Compound & Theory & Remark & Allen-Feldman thermal conductivity at room temperature [W/mK] & 300 K thermal diffusivity [mm²/s] \\
\hline
Al$_{29.4}$Ti$_{5.4}$Hf$_{3.4}$O$_{61.8}$ glass & r2SCAN+rVV10 & a learned potential made the glass; this method failed its lab check; its conductivities tend to be low & 1.30 & 0.508 \\
amorphous Zr54Hf38Ba8 oxynitride with 50% N & r2SCAN+rVV10 & a learned potential made the glass; this method failed its lab check; its conductivities tend to be low & 0.800 & 0.347 \\